| formula | space group | functional | remark | result |
|---|---|---|---|---|
| Ni1 Ru3 | Pmm2, #25 | MACE-MPA-0 (machine-learned potential) | without LO-TO splitting | highest optical phonon frequency at Γ 203 1/cm |
| GeSi3 | I-42d | HSE06 | - | cell volume per atom 21 Å³ per atom |